We ran r2SCAN on B on Si's site next to P on Si's site in HfSiO4 (I41/amd) (charge 0, Cs symmetry, local vibrational mode: the 5th highest of 6, in a phonon gap) (remark: its lab check passed, but had no case like this) and found that its isotope shift of the harmonic wavenumber (¹⁰B in place of ¹¹B at the defect's B) is 26.2 cm-1 and its isotope shift of the harmonic wavenumber (¹⁸O in place of ¹⁶O at an O 1.51 Å from the defect's B) is -3.0 cm-1.
When the Al-decorated Σ9 (114)[11̄0] symmetric tilt grain boundary in bcc W (on W sites, solute coverage 4.69 atoms/nm²) is calculated with r²SCAN + Landauer transport (remark: this method missed its lab check on pure metals' clean boundaries; may not be converged), the specific resistance added to the clean boundary's is 0.47 fΩ m², the specific resistance is 1.79 fΩ m², the mean electron reflection probability is 60.9 % and the Landauer conductance per area is 0.3401 ×10¹⁵ S/m².
When Al on In's site next to N on O's site in bixbyite In2O3 (Ia-3) (charge +2, C1 symmetry, local vibrational mode: the 2nd highest of 3 found about its light atoms, shared by the defect's Al and N) is calculated with r2SCAN (remark: its lab check passed, but had no case like this), the isotope shift of the harmonic wavenumber (¹⁵N in place of ¹⁴N at the defect's N) is -11.8 cm-1.
When Ir interstitial migration in TaN (P6̄2m, hexagonal) is calculated with PBEsol on r²SCAN geometries (remark: not checked against measurements), the migration barrier (along [001]) is 2.82 eV and the upper bound on the migration barrier (in all three dimensions) is 3.78 eV.
We ran r²SCAN+rVV10 on a C atom (bonded to H and 2 C; one of 3 alike) of intact adsorbed pyridine on amorphous Si₃N₄ with surface densities of 4.3 F per nm² and 4.3 NH per nm² (surface coverage 0.86 nm⁻²) (remark: one small patch, and a learned potential made the glass; the surface is metastable, as it has a lower form) and found that its bond length C-H is 1.08 Å, its bond length C-C is 1.39 Å and its height above the adsorbate-free surface's top heavy atom is 2.2 Å.
When a Ga atom (neighbours O at 1.83, 1.86 and 1.87 Å; H at 1.63 Å; nearest metal Ga at 3.09 Å; 1.63 Å from the defect) at interstitial H (charge -1; as H on metal; nearest metals Ga at 1.6 Å, Ga at 1.8 Å, Ga at 3.3 Å, Ga at 3.3 Å and Ga at 3.4 Å) in Ga₂O₃ with an amorphous structure is calculated with r²SCAN ΔSCF (remark: not checked against measurements; a learned potential made the glass; usually not the lowest form at this charge; without the cell's charged background, about 0.2 eV higher per unit of positive charge), the core-level Ga 2p binding-energy shift (relative to its element's mean in the defect-free film) is 0.01 eV.
We ran ωB97M-V/SMD//B3LYP-D4 on aqueous-phase Hf–O bond scission in the cluster model Hf(OH)₃–OZr(OH)₃ of doped or mixed HfO₂, etchant H₂O₂ with its O–O bond unbroken (3 additional explicit water molecules, 1 M etchant, pathway in which the metal first binds the incoming group) (remark: this method missed its lab check; includes the metal's uptake of water; the metal may hold too few waters; forms with a further bridge, which can be much lower, were left out) and found that its Gibbs energy of the reactant complex relative to the separated reactants (25 °C) is -75.6 kJ/mol, its Gibbs energy of the first transition state relative to the separated reactants (Hf-O forms, 25 °C) is -61.3 kJ/mol, its Gibbs energy of the first intermediate relative to the separated reactants (with the bond whole and a new group other than water on the metal, 25 °C) is -89.9 kJ/mol, its Gibbs energy of the second intermediate relative to the separated reactants (with the bond whole and a new group other than water on the metal, 25 °C) is -113.1 kJ/mol and its Gibbs energy of the third intermediate relative to the separated reactants (with the bond whole and a new group other than water on the metal, 25 °C) is -111.2 kJ/mol.
When the gas-phase proton-transfer reaction BHBr₂ + H₂ → BH₂Br + HBr is calculated with PW6B95-D3(BJ)//ωB97X-D3(BJ), the reaction enthalpy at 298 K is 67.9 kJ/mol.
We ran RPBE//r²SCAN+rVV10 on Ge(100)-(2×1) + 1 H per dimer atom + 18.8 O/nm² (lateral cell area of 1.28 nm²) (remark: a rebuilt layer, which a real surface needn't reach; r2SCAN+rVV10 missed its lab check on level shifts) and found that its shift of the vacuum level from the unmodified surface (against the potential deep in the slab) is 1.54 eV.
We ran ωB97M-V/SMD//B3LYP-D4 on the aqueous cleavage of the Zr-O bond of Zr(OH)3-OZr(OH)3 (a cluster model of ZrO2) by acid hydrolysis with H3O⁺ (4 further explicit waters, etchant at 1 mol/L, hydrolysis) (remark: this method missed its lab check; the change with temperature is unreliable; the metal has fewer neighbors than in many solids, so may react far more easily than its film; the metal may hold too few waters; ωB97M-V's barriers on metals are below measured ones; forms with a further bridge, which can be much lower, were left out) and found that its Gibbs energy barrier at 80 °C (largest rise from the reactants or any minimum reached first) is 55.9 kJ/mol, its log10 of the Eyring rate per bond in s⁻¹ (80 °C, 1 mol/L of etchant) is 4.6, its Gibbs energy barrier at 160 °C (largest rise from the reactants or any minimum reached first) is 57.2 kJ/mol and its log10 of the Eyring rate per bond in s⁻¹ (160 °C, 1 mol/L of etchant) is 6.1.
We ran r²SCAN ΔSCF on r²SCAN+rVV10 geometries on an O atom (in C4H11O3Si; bonded to H and Si) of the adsorbed product of the step O-Si(OEt)3* + H2O → O-Si(OH)(OEt)2* + EtOH (earlier: Si(OEt)4 binds at O-H and loses OEt as EtOH) on hydroxylated m-HfO₂(1̄11) with terminal and bridging OH coverages of 2.3 and 2.3 nm⁻² (surface coverage 0.76 nm⁻²) (remark: its lab check passed, but had no case like this; the product may have lower forms) and found that its core-level O 1s binding energy (from the vacuum level of the adsorbate-free surface, calibrated to one measured line) is 536.94 eV, its core-level O 1s binding-energy shift (relative to the substrate's own line) is 1.74 eV, its initial-state part of the O 1s shift (relative to the substrate's own line) is -0.25 eV and its final-state (screening) part of the O 1s shift (relative to the substrate's own line) is 1.99 eV.
When Ti(CH₃)Cl₃(a) → Ti(CH₃)Cl₂(a) + Cl(a) on Ti₅Si₃(0001)-Si/Ti is calculated with RPBE//rev-vdW-DF2 (remark: the program warned about an electronic state; it probably has a faster way to split), the activation barrier from the adsorbed reactant is 0.17 eV and the energy of the transition state relative to the gas-phase reactant is -1.22 eV.
We ran DD-PBE0 on HSE06 geometries on Cl(C)-Ti(Si) in 4H-SiC (4H polytype, charge -1, spin 1, on the quasi-cubic site of C and the quasi-cubic site of Si, about Cs symmetry, nucleus: Si with 4 C at 1.81 to 1.91 Å, 3.17 Å from the atom with the most spin, mean of 4 alike) (remark: the isotropic part lacks core polarization) and found that its isotropic ²⁹Si hyperfine coupling a is -9.42 MHz and its axial ²⁹Si hyperfine coupling b (A∥ = a + 2b) is -0.56 MHz.
When the reaction Co(tmeda)Cl2* → Co(CH3N(CH3)CH2CHN(CH3)CH3)Cl2* + H* on Si-terminated CoSi2(111) precovered with 6.1 Co per nm² (1.49 nm² cell, tmeda: tetramethylethylenediamine) is calculated with RPBE//rev-vdW-DF2 (remark: the barrier may be too high, as the path starts above the reactants' lowest state; the clean surface was searched harder than the layer; the clean surface's value is doubtful), the energy of the transition state less that on the clean surface, both relative to the gas is 0.47 eV.
We ran RPBE at r²SCAN's lattice on Si(Al)-Vac(Al) in rhombohedral LaAlO₃ (R3̄c, rhombohedral) (charge state -2, C1 symmetry) and found that its mean distance from Si to 2 O neighbours (for the defect's Si) is 1.758 Å.
When an O atom (in C6H13O3V; bonded to C and V; accepting an H bond from O) of the adsorbed product of the step O-VO(OiPr)2* + H → O-VO(OiPr)(OCMe2)* + H2 (earlier: VO(OiPr)3 binds at O-H and loses OiPr as iPrOH) on α-cristobalite SiO₂(101) slab with single (Q3) silanols at a coverage of 4.9 nm⁻² (surface coverage 0.61 nm⁻²) is calculated with r²SCAN ΔSCF on r²SCAN+rVV10 geometries (remark: its lab check passed, but had no case like this; the product may have lower forms), the core-level O 1s binding energy (from the vacuum level of the adsorbate-free surface, calibrated to one measured line) is 536.26 eV, the core-level O 1s binding-energy shift (relative to the substrate's own line) is -1.72 eV, the initial-state part of the O 1s shift (relative to the substrate's own line) is -0.82 eV and the final-state (screening) part of the O 1s shift (relative to the substrate's own line) is -0.90 eV.
When gaseous Sn(SiH3)4 (name: tetrakis(silyl)tin) is calculated with binary-encounter-Bethe (BEB) theory on G0W0 levels//ωB97X-D3(BJ) (remark: not checked against measurements), the total electron-impact ionization cross section at 70 eV is 23.3 Å², the total electron-impact ionization cross section at 100 eV is 21.3 Å², the total electron-impact ionization cross section at 200 eV is 15.3 Å², the total electron-impact ionization cross section at 500 eV is 8.33 Å² and the total electron-impact ionization cross section at 1000 eV is 4.89 Å².
We ran r2SCAN on an O atom (bonded to 4 In; 3.90 Å from the defect) at interstitial H (charge -1; as a hydroxyl; nearest metals In at 2.5 Å, In at 2.5 Å, In at 2.6 Å, In at 2.8 Å and In at 3.2 Å) in amorphous indium gallium oxide with an atomic In:Ga ratio of 3:1 (remark: not checked against measurements; a learned potential made the glass; metals trap two of the electrons, and in HSE06 such forms are almost never as stable as charge +1; includes a lasting rearrangement of the glass; without the cell's charged background, about 0.2 eV higher per unit of positive charge; with the core hole its sign may differ) and found that its initial-state O 1s binding-energy shift (relative to its element's mean in the defect-free film) is -0.09 eV and its initial-state O 1s binding-energy shift (relative to the same atom without the defect) is -0.33 eV.
We ran r2SCAN on an O atom (bonded to 2 In and 1 Zn at 1.89 to 2.15 Å) in amorphous indium gallium zinc oxide with an atomic ratio of In:Ga:Zn = 1:2:1 (undefected host, quenched structure no. 6) (remark: such values missed their lab check; a learned potential made the glass) and found that its quadrupole coupling C_Q of ¹⁷O is 5.77 MHz and its field-gradient asymmetry η is 0.22.
When cleavage along a (111) plane doped with Ir at Rh sites in Rh (Fm3̄m, cubic) (Ir areal density 4.0 nm⁻², i.e. 1 per 4 in-plane primitive cells, uncharged cell, interlayer spacing 2.19 Å at the cut) is calculated with r2SCAN (remark: this method missed its lab check), the change in the relaxed work of separation per Ir atom (its segregation energy from the crystal to the new surface, negative if it embrittles) is 0.12 eV and the relative change in the relaxed work of separation (from the pure crystal's) is 1.7 %.
We ran BEEF-vdW on rev-vdW-DF2 geometries on an ordered monolayer of the phosphonic acid C4H11O3P (R-PO(OH)2 → RPO3H* + H*, R = butyl, H* on a surface anion) on bare tetragonal SrTiO3(001), SrO-ended (remark: not checked against measurements; a small difference, which magnifies errors; at one density or more, protons moved, so the layer isn't quite the equation's product; at one density or more, includes a rearrangement of the surface) and found that its reaction energy per added molecule (on going from 2.20 to 3.30 per nm², negative if favourable) is -1.1 eV.
We ran r2SCAN on an In atom (bonded to 5 O; 2.62 Å from the defect) at two interstitial H from a split H2 (charge 0; as one H on metal and a hydroxyl; the metals nearest to either H are Zn at 1.8 Å, In at 2.0 Å, Zn at 2.5 Å, In at 2.6 Å and In at 2.6 Å) in amorphous In-Zn oxide (In:Zn = 2:1) (remark: such values missed their lab check, which had only other elements; a learned potential made the glass) and found that its quadrupole coupling C_Q of ¹¹⁵In is 183 MHz and its field-gradient asymmetry η is 0.52.
We ran HSE06 on a Si dangling bond (backed by three C) with B in place of the Si near the interface of Al2O3 on 4H-SiC(0001) (0.9 Å into the 4H-SiC from interface 1, the Si face, (0001), of 4H-SiC against Al2O3) (remark: one site in one model) and found that its net spin moment (charge state 0) is 0.00 μB, its length of the B atom's shortest bond, to C (charge state 0) is 1.633 Å and its intrinsic atomic orbital (IAO) charge of the B atom (charge state 0) is 0.25 e.
When Cu(iPr-amd) adsorbed on Al-terminated θ-CuAl2(001) precovered with 5.5 C2H5 per nm² (1.83 nm² cell, iPr-amd: N,N'-diisopropylacetamidinate) is calculated with rev-vdW-DF2 (remark: the surface itself rearranges; the layer rearranges into a higher form than its reference, and a lower one may exist; an adsorbed state may be short-lived), the shortest bond from adsorbate Cu to surface Cu is 2.37 Å, the shortest bond from adsorbate Cu to surface Al is 2.51 Å, the shortest bond from adsorbate N to surface Al is 1.95 Å, the longest C-C bond length within the adsorbate is 1.55 Å, the Cu-N bond length within the adsorbate is 1.96 Å and the longest C-N bond length within the adsorbate is 1.50 Å.